First-principles data

Calculations on C7H14O6 (C2, No. 5) with r2SCAN+rVV10 yield a stiffness matrix element C11 of 52.4 GPa, a stiffness matrix element C12 of 14.5 GPa, a stiffness matrix element C13 of 9.5 GPa, a stiffness matrix element C22 of 37.9 GPa, a stiffness matrix element C23 of 11.6 GPa and a stiffness matrix element C33 of 18.2 GPa.
With r²SCAN, we obtain for SrY2Si6 (P6/mmm, No. 191) a plasma frequency of 5.28 eV, a r.m.s. Fermi speed of 6.60 ×10⁵ m/s, a ρλ of 12.6 ×10⁻¹⁶ Ω m², a smallest principal plasma frequency of 4.00 eV, a maximum plasma energy ħω_p of 5.82 eV and a ρλ along the most favorable axis of 10.7 ×10⁻¹⁶ Ω m².
Calculations on Fr2NaTlF6 (Fm-3m) with r²SCAN yield a bulk modulus B of 38 GPa.
Calculations on Zr2ICl5 (Amm2) with HSE06 yield a computed direct band gap of 0.98 eV, a computed electronic band gap Eg with SOC included of 0.95 eV and a computed minimum vertical band gap in the presence of SOC of 0.99 eV.
With r²SCAN, we obtain for BaSrCaWO6 (P-1) an average Bader volume of Ba of 22.2 Å³, an average Bader volume of Sr of 17.4 Å³, an average Bader volume of Ca of 11.0 Å³, an average Bader volume of W of 8.5 Å³ and an average Bader volume of O of 14.1 Å³.
With r²SCAN, we obtain for Ba3Ni3Ga8 (Immm, No. 71) an abs. cross section per particle volume (small sphere in water, 400–700 nm) of 18 μm²/μm³ and an abs. cross section per particle volume (small sphere in water, 700–1350 nm) of 5.5 μm²/μm³.
With r²SCAN, we obtain for Sc4SbN2S (P-6m2, No. 187) a computed electronic band gap Eg with SOC included of 0.00 eV.
Calculations on CsRb2SrBr5 (Immm, No. 71) with r2SCAN+rVV10 yield an average Bader volume of Cs of 44.6 Å³, an average Bader volume of Rb of 29.9 Å³, an average Bader volume of Sr of 18.1 Å³ and an average Bader volume of Br of 46.1 Å³.
With r2SCAN+rVV10, we obtain for SnICl (Pnma, No. 62) a stiffness matrix element C44 of 19.4 GPa, a stiffness matrix element C55 of 7.2 GPa and a stiffness matrix element C66 of 11.1 GPa.
With r2SCAN+U+rVV10 shifted to the HSE06 gap, we obtain for Rb2NaVI6 (C2/m, No. 12) a long-wavelength refractive index of 2.01, an ion-clamped dielectric constant of 4.04, a n(589 nm) of 2.38, a birefringence in the long-wavelength limit of 0.148, an optical birefringence at 589 nm of 0.758 and an E_onset (direct absorption, α = 1/μm) of 1.98 eV.
Calculations on Ce2AlTaN5 (Cmc21, No. 36) with r²SCAN yield a volume per atom of 12.4 Å3/atom.
Calculations on TiNbSi2As2 (P4mm, No. 99) with r²SCAN yield a plasma frequency of 3.49 eV, a r.m.s. Fermi speed of 4.86 ×10⁵ m/s, a ρλ of 20.6 ×10⁻¹⁶ Ω m², a smallest principal plasma frequency of 2.10 eV, a maximum plasma energy ħω_p of 4.01 eV and a ρλ along the most favorable axis of 15.9 ×10⁻¹⁶ Ω m².
Calculations on BaPd2Zn (Pmmn, No. 59) with r²SCAN yield an abs. cross section per particle volume (small sphere in water, 400–700 nm) of 24 μm²/μm³ and an abs. cross section per particle volume (small sphere in water, 700–1350 nm) of 6.3 μm²/μm³.
With r2SCAN+U, we obtain for BaMn3Ti18O38 (P-1, No. 2) an average QTAIM charge of Ba of 1.62 e, an average QTAIM charge of Mn of 1.59 e, an average QTAIM charge of Ti of 2.32 e and an average QTAIM charge of O of -1.27 e.
With r²SCAN, we obtain for Ag9Ge2O8(NO3) (P1) a stiffness matrix element C45 of -2.4 GPa, a stiffness matrix element C46 of -1.0 GPa and a stiffness matrix element C56 of 2.2 GPa.
Calculations on TlMgSbTe3 (P21/m, No. 11) with r2SCAN+rVV10 yield an average Bader volume of Tl of 32.2 Å³, an average Bader volume of Mg of 7.2 Å³, an average Bader volume of Sb of 25.9 Å³ and an average Bader volume of Te of 45.0 Å³.